Calculated properties

According to SOGGA, Mn4 Mo1 Ti1 [#216] has a DOS near E_F (about ±0.4 eV) of 1.428 states/eV per atom.
At the HSE06 hybrid DFT level, the neutral oxygen interstitial (O_i) in Bi1 Pt2 Sb1 [#187] (32-atom cell) shows a DOS near E_F (about ±0.4 eV) of 0.413 states/eV per atom.